DFT results

Formula & Space group & System & Theory & Result \\
\hline
OS2SbY & P4/nmm & keeping the BiSbOS2 lattice & r2SCAN+D3(BJ) & min. optical phonon freq. at Γ (imag. as negative) -175.6 1/cm \\
C4Mo2NbTi & Pmm2 & - & MACE-MPA-0 (machine-learned potential) & min. optical phonon freq. at Γ (imag. as negative) -34.31 1/cm \\
SnGe2SiSe8 & P-4 & - & DFT-PBEsol & min. optical phonon freq. at Γ (imag. as negative) 32.84 1/cm; ⟨ε_∞⟩ 7.823; average lattice thermal conductivity at room temperature 0.836 W/(m·K); κ_L (⊥ c, 300 K) 0.820 W/(m·K); c-axis phonon thermal conductivity κ_ph at room temperature 0.868 W/(m·K); orientation-averaged phonon thermal conductivity at room temperature for isotopically pure material 0.843 W/(m·K) \\
HgMg2Te5Zn2 & I-4m2 & under 1.5 GPa pressure & DFT-PBEsol & min. optical phonon freq. at Γ (imag. as negative) 24.42 1/cm \\